1. Y2BiO2 (I4/mmm), Al substituting for Bi, 1 in 5: r²SCAN+rVV10 DOS near E_F (about ±0.4 eV) 0.234 states/eV per atom
2. Ti8Ru3Pd (No. 123), neutral v_Ti defect (site 3 of 4), 48-atom host supercell: r²SCAN+SOC DOS near E_F (about ±0.4 eV) 0.871 states/eV per atom
3. AuCuAl (No. 40), neutral v_Cu defect, 36-atom host supercell: EV93 DOS near E_F (about ±0.4 eV) 0.267 states/eV per atom
4. Mo3SnS6Se2 (No. 156), N_S defect (site 2 of 6), site fraction 1/18: HSE DOS near E_F (about ±0.4 eV) 0.065 states/eV per atom
5. Nb2V2C3 (No. 12), Cr_V defect, with 25% chromium: optB88-vdW DOS near E_F (about ±0.4 eV) 0.508 states/eV per atom
6. ZrNi4Ag (No. 216), neutral v_Zr defect, 24-atom host supercell: r²SCAN+rVV10 DOS near E_F (about ±0.4 eV) 0.871 states/eV per atom, spin polarization near the Fermi level -38.99 %, net magnetic moment of the simulation cell (spin only) 5.393 Bohr magnetons, largest local spin magnetic moment μ_spin 0.408 Bohr magnetons
7. HfPdSb (No. 62): r²SCAN+SOC DOS near E_F (about ±0.4 eV) 0.396 states/eV per atom
8. A15 Mo3Ge, Co_Mo defect, site fraction 1/24: r²SCAN DOS near E_F (about ±0.4 eV) 0.516 states/eV per atom, spin polarization near the Fermi level -1.09 %, largest local spin magnetic moment μ_spin 1.733 Bohr magnetons
9. BaPd3Ga4 (No. 123), neutral v_Ga defect, 32-atom host supercell: HSE DOS near E_F (about ±0.4 eV) 0.364 states/eV per atom
10. CaF2-type cobalt disilicide, Be_Si defect, site fraction 1/32: HSE DOS near E_F (about ±0.4 eV) 0.309 states/eV per atom
11. θ-tantalum nitride (No. 187), H_N defect, site fraction 1/18: r²SCAN+rVV10 DOS near E_F (about ±0.4 eV) 0.206 states/eV per atom
12. MgTa3Fe8 (Cm), neutral O interstitial, 36-atom cell: N12 DOS near E_F (about ±0.4 eV) 1.073 states/eV per atom, spin polarization near the Fermi level -11.58 %, net magnetic moment of the simulation cell (spin only) 34.22 Bohr magnetons, largest local spin magnetic moment μ_spin 1.763 Bohr magnetons
13. Rh2CuSi (Fm-3m), Ni substituting for Cu, 1 in 8: r²SCAN DOS near E_F (about ±0.4 eV) 0.447 states/eV per atom, spin polarization near the Fermi level -18.48 %, net magnetic moment of the simulation cell (spin only) 1.908 Bohr magnetons, largest local spin magnetic moment μ_spin 0.952 Bohr magnetons
14. Hf3Ta2NbC6 (No. 164): HSE DOS near E_F (about ±0.4 eV) 0.227 states/eV per atom
15. Nb2WSi3C6 (No. 156), neutral Nb_W defect, 48-atom host supercell: r²SCAN+SOC DOS near E_F (about ±0.4 eV) 0.237 states/eV per atom
16. Ba6RhPd2Au (R3), neutral Pd vacancy (next to 6 Ba and 1 Rh), 30-atom cell: HSE DOS near E_F (about ±0.4 eV) 0.548 states/eV per atom